Calculated properties

formula	system	functional	remark	average Br–Si ICOHP of added Br bonded to 1 Si [eV]	average Br–Si ICOBI of added Br atoms coordinated to 1 Si
4H-SiC(000-1), with one H on each top C atom, after replacing 9.2 H per nm² by Br	0.98 nm² cell	r2SCAN+rVV10	a rebuilt layer, which a real surface needn't reach; from a provisional projection; on the hexagonally stacked one of this polytype's two terraces	-6.97	0.93